{"compound": "ferroelectric strontium bismuth tantalum oxide", "system": "C_Sr", "method": "r2SCAN meta-GGA", "nearest-neighbour C–O distance, charge state +2 [Å]": 1.28, "off-center displacement of C (charge state +2) [Å]": 1.64, "nearest-neighbour C–O distance, charge state 0 [Å]": 1.19, "off-center displacement of C (charge state 0) [Å]": 0.67}
{"compound": "niobium diboride (NbB2)", "space_group": "#191", "system": "diffusion of interstitial Ni", "method": "r2SCAN meta-GGA", "q_Bader(Ni) at the transition state [e]": -0.38, "local magnetic moment on Ni in the transition state [μB]": 0, "relaxation volume at the saddle point [Å^3]": 16.9, "d_min(Ni-B) at the TS [Å]": 1.89, "d_min(Ni-Nb) at the TS [Å]": 2.12}
{"compound": "hexagonal lanthanum(III) oxide", "system": "Zr_La, charge 0, spin 1/2, about Cs symmetry, nucleus: La with 7 O at 2.34 to 2.77 Å, 6.4 Å from the atom with the most spin, mean of 2 alike", "method": "r2SCAN on HSE06 geometries", "remark": "hardly checked against measurements for such a metal; this charge is never the stable one; the isotropic part lacks core polarization", "A_iso(¹³⁹La) [MHz]": 11.9, "anisotropic ¹³⁹La hyperfine coupling constant b (A∥ = a + 2b) [MHz]": -0.28}
{"compound": "amorphous InGaZnO_x (In/Ga/Zn molar ratio 2/1/3)", "system": "O atom (bonded to 1 In and 3 Zn; 2.81 Å from the defect) at an O vacancy holding two H (charge 0; as two H on metals; the missing O was bonded to 3 In and 1 Zn; nearest metals In at 2.0 Å, In at 2.1 Å, Zn at 2.5 Å, In at 2.6 Å and Zn at 3.2 Å)", "method": "LAK on r2SCAN geometries", "remark": "such values missed their lab check; a learned potential made the glass", "oxygen-17 quadrupolar coupling C_Q [MHz]": 2.73}
{"compound": "dissociation of adsorbed AlH(CH3)2 into adsorbed AlH(CH3) and CH3 on Al-terminated Al3Ta(110) with 5.7 preadsorbed I atoms per nm²", "system": "slab area 1.4 × 10⁻¹⁴ cm² per cell", "method": "harmonic transition-state theory on r2SCAN+rVV10//rev-vdW-DF2", "remark": "the same calculation in rev-vdW-DF2 missed its lab check on clean surfaces' barriers; an adsorbed state may be short-lived; the layer rearranges into a higher form than its reference, and a lower one may exist; only an estimate, as no saddle converged; further bonds break past the saddle", "200 °C forward rate constant, log10(k/s⁻¹)": 8.8, "300 °C forward rate constant, log10(k/s⁻¹)": 9.2, "400 °C forward rate constant, log10(k/s⁻¹)": 9.5}
{"compound": "amorphous InGaZnO_x (In/Ga/Zn molar ratio 3/1/1)", "system": "O atom (bonded to 2 In and 2 Ga; to 1 In and 2 Ga without the defect; 3.38 Å from the defect) at interstitial H (charge -1; as a hydroxyl; nearest metals Zn at 2.5 Å, In at 2.6 Å, In at 2.6 Å, Ga at 2.6 Å and In at 2.9 Å)", "method": "HSE06 on r2SCAN geometries", "remark": "such values missed their lab check; a learned potential made the glass; metals trap two of the electrons, and in HSE06 such forms are almost never as stable as charge +1; includes a lasting rearrangement of the glass; the sign means little, as η is near 1", "oxygen-17 quadrupolar coupling C_Q [MHz]": 4.19}
{"compound": "α-germanium", "system": "Vac_Ge–In_Ge complex, at the measured lattice, charge -2, spin 1/2, about C2h symmetry, nucleus: Ge with 4 Ge at 2.44 to 2.45 Å, 4.13 Å from the atom with the most spin, mean of 4 alike, the lower in isotropic coupling's size of 2 such", "method": "HSE06 hybrid DFT", "remark": "probably depends on the cell's size; sensitive to the k-mesh; the isotropic part lacks core polarization", "germanium-73 hyperfine tensor eigenvalue closest to zero [MHz]": -1.54, "⁷³Ge A-tensor principal component (second largest in magnitude) [MHz]": -1.62, "largest-magnitude principal value of the ⁷³Ge hyperfine tensor [MHz]": -5.58}
{"compound": "Mg,Nb-codoped polar orthorhombic HfO2 (Pca2₁) with 6.25% Mg and 12.5% Nb on the cation sites", "system": "no applied stress, one quasirandom Hf26Nb4Mg2O64 supercell, single-domain homogeneous reversal by way of the T phase (P4_2/nmc)", "method": "r2SCAN meta-GGA", "remark": "not checked against measurements; the tetragonal structure is distorted", "polarization reversal barrier [meV per formula unit]": 57.3, "total energy change on polarization reversal with the dopant configuration frozen [meV per formula unit]": -8.8, "spontaneous polarization Ps (half the switched charge along c) [μC cm⁻²]": 50.6}
{"compound": "hydroxylated m-ZrO2(-111) at a bridging OH coverage of 4.5 nm⁻²", "system": "Hf atom (in C10H10ClHf; bonded to Cl and 10 C, and to O of the surface) of reacted HfCp2Cl2 (split into C10H10ClHf (on O) and Cl (on Zr)), at a coverage of 0.75/nm²", "method": "HSE06 ΔSCF on r2SCAN+rVV10 geometries", "remark": "not checked against measurements; other products may be lower; less sure for a transition metal in a compound", "core-level Hf 4f7/2 binding-energy shift (relative to Hf bonded to 2 Cl and 10 C in gaseous HfCp2Cl2) [eV]": -0.61}
{"compound": "IrAl3", "space_group": "#194", "system": "Na3As prototype, [10-10] tensile loading, all other stresses zero", "method": "RPBE", "remark": "not checked against measurements", "nominal tensile strain at the stress maximum [%]": 11.2}
{"compound": "reaction Si2H6* → 2 SiH3* on Si-terminated MnP-type RhSi(011) (axes b < a < c) precovered with 8.8 Cl per nm²", "system": "slab area 1.58 × 10⁻¹⁴ cm² per cell", "method": "r2SCAN+rVV10//rev-vdW-DF2", "remark": "not checked against measurements; an adsorbed state may be short-lived", "reaction energy relative to isolated adsorbed species, without coadsorbate interactions [eV]": -1.82}
{"compound": "vacant O site in amorphous In–Ga–Zn oxide (In:Ga:Zn = 3:2:1)", "system": "averaged across sites", "method": "HISS", "remark": "a learned potential made the glass; not checked against measurements; some of its traps are shallow in r2SCAN, and may ionise in a larger cell; at some sites another trap is over 1 eV lower", "CTL (+2/0) depth from the CBM, including any downhill hop at each charge [eV]": -0.19}